First-principles data

With PBEsol at r2SCAN's lattice, we obtain for a beryllium–vacancy defect pair (Be_Ga–v_As) in zinc-blende GaAs (q = +2, C3v) an average Be–As bond length (3 bonds of the defect Be, 64-site supercell, single k-point) of 2.209 Å.